First-principles data

## solution-phase Si-Si bond oxidation of Si(OH)$_{2}$F-SiH$_{3}$ (Si cluster model, oxidizer: H$_{2}$O$_{2}$, solvent: water), stepwise oxidative pathway, 1 M etchant, 3 added explicit waters
r²SCAN-D4/SMD//B3LYP-D4 results
remark: this method missed its lab check; in ωB97M-V/SMD it lies below a neighboring minimum, so is no barrier from that side
activation free energy ΔG‡ from the isolated reactants to TS1 at 25 °C (H transfer with formation of the Si-O bond): 33.5 kJ/mol

## gas-phase dissociative electron attachment e⁻ + CH2SiMe3 → CH3Si(CH)(CH3)2 + H⁻, parent molecule: trimethylsilylmethyl radical
B2GP-PLYP-D3(BJ)//ωB97X-D3(BJ) results
remark: not checked against measurements
thermodynamic threshold (T = 0 K): 3.82 eV

## Ti at the Σ5 (310)/[001] symmetric tilt GB in body-centred cubic Mo, substitutional at the most compressed Mo site, one solute per 0.78 nm²
r2SCAN results
remark: this method missed its lab check
dopant or impurity segregation energy, bulk Mo substitutional site as zero (negative if trapped): 0.11 eV

## gas-phase reaction TiMe(NMe2)3 → TiMe(NMe2)2 + NMe2
PBE0-D3(BJ) results
remark: not checked against measurements
bond dissociation energy at 298 K (as an enthalpy): 325.3 kJ/mol
molar reaction entropy Δ_rS_m at 298 K and 1 bar: 214 J/(mol K)

## Sn-doped m-ZrO$_{2}$ (P21/c), 3.12 cat% Sn, cell and ions relaxed to zero stress, single Zr$_{31}$SnO$_{64}$ SQS cell
r²SCAN+rVV10 results
remark: not checked against measurements
energy relative to the polar o-phase (Pca2_1): -31.9 meV per formula unit

## Si(001)-2×1 surface without adsorbates, band of the bend of SiH bonded to three Si (2 modes per cell) at the reacting site after the step H2O(g) → OH* + H* (at the two atoms of one dimer (bare Si and bare Si)), lateral cell size 2.4 nm²
r²SCAN+rVV10 results
remark: not checked against measurements; this method's intensities are noisy on Si and Ge, and weak ones by twofold or more; the product may have lower forms
per-cell infrared absorption intensity for light polarized normal to the surface: 0.5 km/mol

## clean GaAs (110), reaction Be (adatom) + Ga (top layer) → Be (top layer) + Ga (adatom) (an adatom's exchange into the top layer), 1.35 nm² slab cell
HSE06-D3(BJ)//r²SCAN+rVV10 results
remark: not checked against measurements
activation energy E$_{a}$: 0.31 eV
activation energy for the back reaction: 1.16 eV

## hafnium oxide (space group P2$_{1}$/c), baddeleyite, a < b < c, β = 100°, uniaxial tensile stress along [100]
PBEsol results
true tensile stress σ at ε = 11.2%: 26.5 GPa
true tensile stress σ at ε = 11.9%: 27.7 GPa
true tensile stress σ at ε = 12.2%: 28.0 GPa